Simulation summary

r2SCAN on r2SCAN+rVV10 geometries predicts that S-site-doped 2H-MoS$_2$ (P63/mmc) with an atomic ratio N/(S + N) of 2.08% (7.7×10²⁰ cm⁻³) (bulk layered structure, periodically repeated neutral impurities, r2SCAN+rVV10 lattice of the pure host, spin-orbit coupling not included) (remark: not checked against measurements) has an energy of the K conduction valley above the CBM, undoped host of 0.065 eV and a doped-minus-undoped energy of the conduction valley at K relative to the conduction band edge of -0.091 eV.